Computed values

Q: What does LAK on r²SCAN geometries give for a Ga atom (bonded to 5 O; to 4 O without the defect; 3.60 Å from the defect) at an O vacancy holding one H (charge +1; as H on metal; the missing O was bonded to 2 In and 1 Zn; nearest metals Zn at 2.1 Å, In at 2.1 Å, In at 2.1 Å, Ga at 3.0 Å and Zn at 3.5 Å) in a-InGaZnO4 model prepared by cooling at 3 K/ps (remark: such values missed their lab check; a learned potential made the glass)?
A: The ⁷¹Ga quadrupolar coupling constant C_Q is 18.8 MHz.

Task: estimate the transition-state theory on rev-vdW-DF2//r²SCAN+rVV10 result for the reaction O-H* + Hf(NMe2)4 → O-Hf(NMe2)3* + HNMe2 (Hf(NMe2)4 = tetrakis(dimethylamido)hafnium) at a full inhibitor layer of ethanethiol (bound by EtSH + OH* → C2H5S* + H2O; 3.3 per nm²), less one molecule per cell, on amorphous HfO2 with 6.7 OH per 100 Å² of surface (1.19 nm² cell, gas at 10 Pa) (remark: not checked against measurements; an unconfirmed saddle; one patch of a glass that a learned potential made; with estimated vibrations).
Answer: log10(k/s⁻¹) from the adsorbed state at 250 °C 10.7, log10 of the back-reaction rate constant in s⁻¹ at 250 °C 12.4 and log10 of the reaction probability at 250 °C -0.1

Q: What does RPBE+D4 give for interstitial H at the coincidence interface of C54 TiSi2(001) with two sheets of graphene (one solute atom per 0.59 nm², matched at 1:4 surface cells, rotated by 0.1°, graphene strained by -2.8% and -3.4%, with a the shortest axis and c the longest) (remark: the same calculation in r2SCAN missed its lab check; an idealized interface, with no sites tried inside the graphene)?
A: The Rice-Wang strengthening potency per solute atom for solute remaining on graphene after fracture (negative for an embrittler) is 1.51 eV.

Task: estimate the HSE06-D3//r²SCAN+rVV10 result for C2H4 on the fully Si–CH3 terminated Si(111) surface (coverage 0.87 per nm², reacted: C3H7 (with CH3 from the surface, on Si)) (remark: not checked against measurements; other products may be lower).
Answer: reactive adsorption energy from the gas (negative if exothermic) -1.01 eV

Task: estimate the RPBE result for an N dangling bond bonded to three Ga, close to the interface of Si3N4 on polar GaN faces (0.8 Å into the GaN from interface 2, the N face, (000-1), of GaN against Si3N4, total charge 0, reaction: N-H + H′2 → N-H′ + HH′) (remark: one path at one site in one model; more than one step, with one saddle converged; not checked against measurements).
Answer: ETS − [E(neutral passivated site) + E(H2, gas)] 1.99 eV

Q: What does r²SCAN with half a core hole give for an O atom (neighbours In at 2.02 Å (which has 5 O), In at 2.06 Å (6 O), In at 2.16 Å (5 O)) in amorphous In-Zn mixed oxide with a molar In-to-Zn ratio of 1:1 (defect-free, quenched sample 1, 1 eV broadening, energy scale calibrated to ZnO's measured peak) (remark: not checked against measurements; a learned potential made the glass)?
A: The σ_peak (O K-edge absorption, 1st of 2 peaks) is 1.09 Mb and the σ_peak (O K-edge, 2nd of 2 peaks) is 0.95 Mb.

Task: estimate the r²SCAN + a Boltzmann size-effect model result for ZrNi2Si2 [I4/mmm] ((100) top surface, current in that plane and perpendicular to [010], single crystal with fully diffuse surfaces) (remark: not checked against measurements; its bulk resistivity comes from a calculation that missed its lab check).
Answer: resistivity of a 5 nm wide square wire at 295 K 21.5 micro-ohm cm, resistivity of a 10 nm wide square wire at 295 K 15.0 micro-ohm cm and resistivity of a 20 nm wide square wire at 295 K 11.6 micro-ohm cm

Q: What does harmonic transition-state theory on r²SCAN+rVV10//rev-vdW-DF2 give for the reaction SiIOC(CH3)(CHC(CH3)(O))* → SiOC(CH3)(CHC(CH3)(O))* + I* on Si-terminated IrSi(011) (axes b < a < c) (remark: the same calculation in rev-vdW-DF2 missed its lab check on barriers)?
A: The decadic logarithm of the forward rate coefficient in s⁻¹ at 200 °C is 2.7, the decadic logarithm of the forward rate coefficient in s⁻¹ at 300 °C is 4.4, the decadic logarithm of the forward rate coefficient in s⁻¹ at 400 °C is 5.6 and the common logarithm of the rate constant of the back reaction in s⁻¹ per site, at 300 °C and unit coverages is 8.3.